First-principles data

## adsorbate-free Ir (111) facet, Cl atom (bonded to Ge, and to Ir of the surface; one of 3 alike) of intact adsorbed GeCl4, at a coverage of 0.98/nm²
r²SCAN ΔSCF on r²SCAN+rVV10 geometries results
remark: not checked against measurements; partly dissociated, with a bond stretched by over 18%; at best metastable, as a reacted form is lower
BE(Cl 2p3/2) + Φ(adsorbate-free surface) − BE(Cl 2p3/2, Cl bonded to Ge in GeCl4 gas): -3.12 eV
Cl 2p3/2 BE shift, initial-state part (adsorbate-free surface WF added, reference: Cl bonded to Ge in gas-phase GeCl4): -0.05 eV
Cl 2p3/2 BE shift due to final-state effects, referenced to Cl bound to Ge in GeCl4 vapor (WF of the adsorbate-free surface added to the BE): -3.07 eV

## gaseous NiFCl, name: chlorofluoronickel
binary-encounter-Bethe (BEB) theory on G0W0 levels//ωB97X-D3(BJ) results
remark: not checked against measurements
total EI cross section (15 eV): 0.543 Å²
total EI cross section (20 eV): 1.96 Å²
total EI cross section (30 eV): 4.09 Å²
total EI cross section (50 eV): 6.21 Å²
total EI cross section (70 eV): 6.98 Å²
total EI cross section (100 eV): 7.26 Å²

## hydroxyl-covered (0001) face of alpha-Al2O3 bearing 15.3 bridged OH groups per square nanometre, surface O atom (bonded to 2 Al, and to W of the adsorbate; 0.1 Å above the adsorbate-free surface's top heavy atom) beside the adsorbed product of the step O-H* + O-WCl4* → (O)2WCl3* + HCl (earlier: WCl5 binds at O-H and loses Cl as HCl), at a coverage of 0.73/nm²
r²SCAN ΔSCF on r²SCAN+rVV10 geometries results
remark: its lab check passed, but had no case like this; the product may have lower forms
O 1s initial-state shift vs. the substrate line: 1.53 eV

## gas-phase SiHBr3 + AlH3 ligand-exchange product complex before dissociation into SiH2Br2 and AlH2Br, multiplicity = 1
PW6B95-D3(BJ)//ωB97X-D3(BJ) results
remark: not checked against measurements
ΔH(298 K) relative to separated reactants: -115.1 kJ/mol

## beta-Ga2O3, gold incorporated on the gallium sublattice, Ga site surrounded by 6 O atoms averaging 2.00 Å away, m_tot(q = +2) = 0 μB, m_tot(q = +1) = 1 μB
HISS results
remark: this method missed its lab check
transition level ε(2+/+) measured from the VBM: 1.86 eV
transition level ε(2+/+) measured down from the CBM: 3.53 eV

## CdTe [F-43m], in shear on (001) along [110], other stresses relaxed
r2SCAN meta-GGA results
minimum acoustic wave modulus ρv_min² (31.5% shear strain): -0.1 GPa

## atomic H adsorbed on Si-terminated tetragonal WSi2(112) precovered with 6.4 CH per nm², 1.24 nm² cell
rev-vdW-DF2 results
remark: the surface itself rearranges
minimum adsorbate–surface H–Si distance: 1.52 Å

## InAl3P4 [P-43m], Nb on In's site, an ordered alloy
r²SCAN with HSE06 band edges results
ZPL (e⁻ capture at q = +1): 1.38 eV
reorganization energy for electron capture by the q = +1 defect: 0.15 eV
mean phonon energy ħω for electron capture at q = +1: 43 meV
HR factor S, lower limit (e⁻ capture, charge state +1): 3.5
classical electron capture barrier for charge state +1: 2.53 eV
PL band width W(300 K) for electron capture by the +1 state: 0.23 eV